Crystal & Symmetry & System & Theory & Remark & Result \\
\hline
elementary step *Al(CH3)2 + *MoO2I2 → *Al(CH3)2I + *MoO2I on the Mo(111) surface & - & - & r2SCAN+rVV10//rev-vdW-DF2 & the same calculation in rev-vdW-DF2 missed its lab check; a bond is so stretched that an adsorbate may be little more than its pieces; the barrier may be far too high, as the path may not begin at the reactant's lowest pose; the path's real top is probably higher; only an estimate, as no saddle converged & activation barrier with respect to the separately adsorbed reactants 1.65 eV \\
the gas-phase ligand exchange Cu(P(CH3)3)(acac) + Si2H6 → CuH(P(CH3)3) + CH3C(O)CHC(CH3)OSiH2SiH3 & - & acac: acetylacetonate & ωB97X-D3(BJ) & - & Cu-H bond length in the first product (bond formed by the reaction) 1.54 Å; Mayer bond order between the newly bonded Cu and H atoms in the first product 0.95; partial atomic charge (Hirshfeld) on Cu in product 1 0.06 e; Si-O bond length in the second product (bond formed by the reaction) 1.70 Å; Si–O Mayer bond order in the second product (new bond) 1.09; Hirshfeld (stockholder) charge on the reaction-centre Si of the second product 0.28 e \\
wurtzite AlN & P63mc & Hf on Al's site next to Zr on Al's site, charge 0, spin 1, about Cs symmetry, nucleus: Al with 4 N at 1.86 to 1.90 Å, 3.2 Å from the atom with the most spin, mean of 2 alike & DD-PBE0 on HSE06 geometries & the ground state is unsure & ∫(ρ↑ − ρ↓) dV over the atom's Voronoi cell 0.006 electrons \\
ordered Ga0.125Al0.875N & #8 & Nb at the Al position (Nb_Al), atomically ordered alloy, substitution at the 4b Wyckoff site, 4 neighbouring N atoms, average site–N distance 1.89 Å & HSE06 & - & zero-phonon energy for hole capture at a centre of charge +1 2.71 eV; Franck–Condon shift for hole capture at charge +1 0.79 eV; mean phonon energy of the q → q + 1 hole-capture transition with q = +1 88 meV; Huang–Rhys factor S (lower bound, hole capture, q = +1) 9.0; classical barrier ΔEb for non-radiative hole capture in the +1 charge state 1.16 eV; Eem (radiative h⁺ capture, initial charge +1) 1.92 eV \\